Computed values

cubic CdS (110) covered by BeTe (110) was studied in r2SCAN+rVV10 with HSE06 band edges (remark: this method missed its lab check), where its CBM of BeTe relative to CdS equals 1.50 eV.
F-43m AlSb(110) on F-43m InAs(110) was studied in r2SCAN+rVV10 with dielectric-dependent hybrid r2SCAN band edges (remark: this method missed its lab check), where its CBM of AlSb relative to InAs equals 1.56 eV. In the lab, the interface of AlSb with InAs shows a conduction band offset of 1.36 eV (in size, 298 K).